Within DFT (r2SCAN), a Zn atom (bonded to 4 O; 1.87 Å from the defect) at an O vacancy (charge +2; the missing O was bonded to 4 Zn; nearest metals Zn at 1.9 Å, Zn at 2.0 Å, Zn at 2.3 Å, Zn at 2.4 Å and Ga at 2.9 Å) in amorphous ternary oxide containing gallium and zinc in a mole ratio of 1 to 5 (remark: such values missed their lab check; a learned potential made the glass) is found to have a ⁶⁷Zn NMR quadrupolar coupling parameter C_Q of -28.9 MHz and an EFG asymmetry parameter η of 0.59.